- aqueous [Ru(H2PO4)3(H2O)3], octahedral, doublet, ligand bound by 3 phosphoryl O, protonated at phosphoryl O ×6; ligand, in any protonation state: phosphate: B3LYP-D4/C-PCM with 12 explicit outer waters average Ru–O(phosphoryl) bond length 2.036 Å, mean ruthenium–oxygen distance for inner-sphere water ligands 2.082 Å, number of solute–outer water hydrogen bonds with the solute as donor 6, H-bond count with outer waters (solute as acceptor) 7